DFT results

optB88-vdW//r2SCAN+rVV10 predicts that butanethiol adsorbed on amorphous SiO2 with 4.1 OH per nm² (1.45 nm² cell) (remark: not checked against measurements; one patch of a glass that a learned potential made; the slab has a lower form) has an adsorption energy for molecular (undissociated) adsorption, negative if favorable of -1.14 eV.